Calculated properties

1. orthorhombic SnZnN₂ in Pna2₁: DFT-r2SCAN formation energy from the elements -0.09 eV/atom
2. CuSc₂Si₂ in C2/m: DFT-r2SCAN formation energy from the elements -0.74 eV/atom
3. WTbBa₂O₆ in Fm3̄m: DFT-r2SCAN formation energy from the elements -3.12 eV/atom
4. Th₅GeAs₄ in Immm: DFT-r2SCAN formation energy from the elements -1.48 eV/atom
5. Ti3AlC2 in P63/mmc: r2SCAN+rVV10 formation energy from the elements -0.90 eV/atom
6. CuNb₂ in Fmmm: DFT-r2SCAN formation energy from the elements 0.03 eV/atom
7. CsNa6Hg4 in P-6m2: DFT-r2SCAN formation energy from the elements -0.20 eV/atom
8. Ba3Fe3TaSi2O14 in P321: DFT-r2SCAN formation energy from the elements -2.76 eV/atom
9. Hf₃Lu₄O₁₂ in P1̄: DFT-r2SCAN formation energy from the elements -3.85 eV/atom
10. Rb₂GeSe₃ in C2/m: r2SCAN+rVV10 formation energy from the elements -1.02 eV/atom
11. Ba₂O₅Se in C2/m: r2SCAN0 formation energy from the elements -2.09 eV/atom
12. Sb2O(SO4)(TeO3) in P-1: DFT-r2SCAN formation energy from the elements -1.36 eV/atom
13. SnMg₂GeN₄ in Pc: DFT-r2SCAN formation energy from the elements -0.61 eV/atom
14. InAsO₃ in R3m: r2SCAN+rVV10 formation energy from the elements -1.55 eV/atom
15. olivine-type Ca₂SiS₄: DFT-r2SCAN formation energy from the elements -1.77 eV/atom
16. Sc₂N in Fd3̄m: DFT-r2SCAN formation energy from the elements -1.42 eV/atom